First-principles data

Calculations on Ca diffusing by the vacancy mechanism in NbN (space group P-6m2, No. 187) (on Nb's site, paired with a vacancy of Nb) with r2SCAN (remark: this method missed its lab check; a structure wasn't relaxed in its final electronic state) yield a Q at fixed vacancy concentration of 2.35 eV.